Simulation summary

We ran PBEsol on r²SCAN geometries on La_Hf in a-Hf41Si11N48 (site average) (remark: not checked against measurements; a learned potential made the glass; sites were chosen for an easy hop of the host's atom) and found that its binding energy to a neighbouring Hf vacancy (positive if they attract) is 0.60 eV.